Ca3ScTe4 (Cmmm) by r2SCAN+rVV10 → dNN(Sc–Te) 3.01 Å, dNN(Ca–Te) 3.10 Å
Ba2Zn3F10 (C2/m) by DFT-r2SCAN → dNN(Zn–F) 1.97 Å, dNN(Ba–F) 2.64 Å
Ta5Ga4 (P63/mcm) by DFT-r2SCAN → dNN(Ta–Ga) 2.59 Å, shortest Ta–Ta distance 2.71 Å
Rb2NiS2 (Immm) by r2SCAN+rVV10 → dNN(Ni–S) 2.25 Å, dNN(Rb–S) 3.33 Å
C14H14AgClN4O6 (C2/c) by r2SCAN+rVV10 → dNN(N–H) 1.02 Å, dNN(C–H) 1.08 Å, dNN(C–O) 1.24 Å, dNN(C–N) 1.34 Å, shortest C–C distance 1.39 Å, dNN(O–Cl) 1.45 Å
Pb4TeBr6 (Cm) by r2SCAN+rVV10 → dNN(Pb–Br) 2.99 Å, dNN(Pb–Te) 3.06 Å
Sc4Pd3Ag (P4/mmm) by DFT-r2SCAN → dNN(Sc–Pd) 2.86 Å, dNN(Sc–Ag) 2.90 Å
Cu2OsCl6 (R-3) by r2SCAN+rVV10 → dNN(Cu–Cl) 2.22 Å, dNN(Os–Cl) 2.34 Å
TlIn2Br4 (C2/m) by r2SCAN+rVV10 → dNN(In–Br) 2.70 Å, dNN(Tl–Br) 3.05 Å
BaCaCuSi3 (Fmmm) by DFT-r2SCAN → dNN(Cu–Si) 2.27 Å, dNN(Ca–Si) 3.30 Å, dNN(Ba–Si) 3.36 Å
C12H18NiO4 (P-1) by r2SCAN+rVV10 → dNN(H–C) 1.09 Å, dNN(C–O) 1.28 Å, shortest C–C distance 1.40 Å, dNN(Ni–O) 1.82 Å
LiAgSn2Cl6 (R3) by r2SCAN+rVV10 → dNN(Li–Cl) 2.50 Å, dNN(Ag–Cl) 2.60 Å, dNN(Sn–Cl) 2.64 Å
CaCoF5 (C2/m) by r2SCAN+U → dNN(Co–F) 1.84 Å, dNN(Ca–F) 2.22 Å
NaTl2BiF6 (P21/c) by DFT-r2SCAN → dNN(Bi–F) 2.26 Å, dNN(Na–F) 2.28 Å, dNN(Tl–F) 2.81 Å
Zn2V3O8 (R-3m) by r2SCAN+U → dNN(V–O) 1.90 Å, dNN(Zn–O) 1.94 Å
Ca2Au3In4 (Pnma) by DFT-r2SCAN → dNN(Au–In) 2.74 Å, dNN(Ca–Au) 3.01 Å
BaCa2LaIn4 (R-3m) by DFT-r2SCAN → dNN(La–In) 3.31 Å, dNN(Ca–In) 3.39 Å, dNN(Ba–In) 3.50 Å
Pd9Sn2Te (P4/mmm) by DFT-r2SCAN → shortest Pd–Pd distance 2.81 Å, dNN(Pd–Sn) 2.82 Å, dNN(Pd–Te) 2.85 Å
ordered Zr0.5Ti0.5In (P4/mmm) by DFT-r2SCAN → shortest In–In distance 3.06 Å, dNN(Zr–Ti) 3.06 Å
Ca2Ni3Ge (R-3m) by DFT-r2SCAN → dNN(Ni–Ge) 2.51 Å, dNN(Ca–Ni) 2.92 Å
CaPd4P3 (P4/mmm) by DFT-r2SCAN → shortest P–P distance 2.18 Å, dNN(Pd–P) 2.44 Å, dNN(Ca–P) 3.11 Å
RuRh3Pt4 (C2/m) by DFT-r2SCAN → dNN(Rh–Pt) 2.71 Å, dNN(Ru–Pt) 2.71 Å
Ti2Pt2Cu2ZnAl (P-4m2) by DFT-r2SCAN → dNN(Pt–Al) 2.61 Å, dNN(Ti–Pt) 2.61 Å, dNN(Cu–Zn) 2.62 Å, dNN(Ti–Cu) 2.62 Å
Hf2ZrNi (P4/mmm) by DFT-r2SCAN → dNN(Hf–Ni) 2.75 Å, dNN(Hf–Zr) 3.13 Å
Y6P2Te3S (C2/m) by r2SCAN+rVV10 → dNN(Y–P) 2.75 Å, dNN(Y–S) 2.78 Å, dNN(Y–Te) 3.11 Å
C6H16CdN2O11 (C2/c) by r2SCAN+rVV10 → dNN(H–O) 0.98 Å, dNN(N–H) 1.02 Å, dNN(H–C) 1.09 Å, dNN(C–O) 1.24 Å, dNN(Cd–O) 2.18 Å
TiPtZn (P63/mmc) by DFT-r2SCAN → dNN(Pt–Zn) 2.54 Å, shortest Ti–Ti distance 2.66 Å
FeReBr7 (Pc) by r2SCAN+U+rVV10 → dNN(Fe–Br) 2.32 Å, dNN(Re–Br) 2.42 Å
Cs6Au5Br (C2/m) by DFT-r2SCAN → dNN(Cs–Br) 3.63 Å, dNN(Cs–Au) 3.64 Å
Sr4PdGa3 (Pmm2) by DFT-r2SCAN → dNN(Pd–Ga) 2.53 Å, shortest Ga–Ga distance 2.61 Å, dNN(Sr–Pd) 3.25 Å, dNN(Sr–Ga) 3.26 Å
Zr2GaGe (P21/m) by DFT-r2SCAN → dNN(Ga–Ge) 2.58 Å, dNN(Zr–Ga) 2.77 Å, dNN(Zr–Ge) 2.78 Å
BaSr7Fe8O24 (Pm-3m) by r2SCAN+U → dNN(Fe–O) 1.92 Å, dNN(Sr–O) 2.69 Å, dNN(Ba–O) 2.78 Å